First-principles data

Q: What does DFT (r2SCAN) give for tetragonal Ac2PuN4 (I4/mmm)?
A: The Bader partial charge averaged over Ac sites is 2.05 e, the Bader partial charge averaged over Pu sites is 2.13 e and the Bader partial charge averaged over N sites is -1.56 e.

Q: What does DFT (r2SCAN) give for Sc2Pd2Zn (Immm)?
A: The Bader partial charge averaged over Sc sites is 1.58 e, the Bader partial charge averaged over Pd sites is -1.48 e and the Bader partial charge averaged over Zn sites is -0.20 e.

Task: estimate the DFT (r2SCAN) result for hexagonal Sc6Pd2Si (P-62m).
Answer: Bader partial charge averaged over Sc sites 1.33 e, Bader partial charge averaged over Pd sites -2.53 e and Bader partial charge averaged over Si sites -2.94 e

Q: What does r2SCAN+rVV10 give for triclinic C26H26O8 (P-1)?
A: The Bader partial charge averaged over C sites is 0.22 e, the Bader partial charge averaged over H sites is 0.15 e and the Bader partial charge averaged over O sites is -1.21 e.

Q: What does r2SCAN+rVV10 give for orthorhombic KHg2AlS4 (I222)?
A: The Bader partial charge averaged over K sites is 0.84 e, the Bader partial charge averaged over Hg sites is 0.54 e, the Bader partial charge averaged over Al sites is 2.34 e and the Bader partial charge averaged over S sites is -1.07 e.

Q: What does DFT (r2SCAN) give for tetragonal Mg5Rh4In (P4/mmm)?
A: The Bader partial charge averaged over Mg sites is 1.57 e, the Bader partial charge averaged over Rh sites is -1.75 e and the Bader partial charge averaged over In sites is -0.87 e.

Q: What does DFT (r2SCAN) give for Chevrel phase HoMo6S8?
A: The Bader partial charge averaged over Ho sites is 2.02 e, the Bader partial charge averaged over Mo sites is 0.98 e and the Bader partial charge averaged over S sites is -0.99 e.

Task: estimate the DFT (r2SCAN) result for rhombohedral CaRuO3 (calcium ruthenium trioxide) (R-3).
Answer: Bader partial charge averaged over Ca sites 1.59 e, Bader partial charge averaged over Ru sites 1.83 e and Bader partial charge averaged over O sites -1.14 e

Q: What does r2SCAN+U give for Ba2CeNpO6 (Fm-3m)?
A: The Bader partial charge averaged over Ba sites is 1.60 e, the Bader partial charge averaged over Ce sites is 2.34 e, the Bader partial charge averaged over Np sites is 2.46 e and the Bader partial charge averaged over O sites is -1.33 e.

Task: estimate the DFT (r2SCAN) result for Sc2CuGe2 (C2/m).
Answer: Bader partial charge averaged over Sc sites 1.50 e, Bader partial charge averaged over Cu sites -0.47 e and Bader partial charge averaged over Ge sites -1.26 e

Q: What does DFT (r2SCAN) give for orthorhombic LaAg5Ga2 (Immm)?
A: The Bader partial charge averaged over La sites is 1.56 e, the Bader partial charge averaged over Ag sites is -0.30 e and the Bader partial charge averaged over Ga sites is -0.03 e.

Q: What does DFT (r2SCAN) give for rhombohedral LaMg2Au4Al (R-3m)?
A: The Bader partial charge averaged over La sites is 1.67 e, the Bader partial charge averaged over Mg sites is 1.57 e, the Bader partial charge averaged over Au sites is -1.63 e and the Bader partial charge averaged over Al sites is 1.68 e.

Task: estimate the r2SCAN+U result for monoclinic BaLaCr2O8 (C2).
Answer: Bader partial charge averaged over Ba sites 1.69 e, Bader partial charge averaged over La sites 2.27 e, Bader partial charge averaged over Cr sites 2.15 e and Bader partial charge averaged over O sites -1.03 e

Task: estimate the r2SCAN+rVV10 result for hexagonal TaSe2 (tantalum diselenide) (P6_3mc).
Answer: Bader partial charge averaged over Ta sites 1.72 e and Bader partial charge averaged over Se sites -0.86 e

Q: What does DFT (r2SCAN) give for orthorhombic Sc4CoIn (Immm)?
A: The Bader partial charge averaged over Sc sites is 1.23 e, the Bader partial charge averaged over Co sites is -2.41 e and the Bader partial charge averaged over In sites is -2.51 e.

Task: estimate the DFT (r2SCAN) result for rhombohedral CaBi(BO3)2 (R-3).
Answer: Bader partial charge averaged over Ca sites 1.66 e, Bader partial charge averaged over Bi sites 2.28 e, Bader partial charge averaged over B sites 2.41 e and Bader partial charge averaged over O sites -1.46 e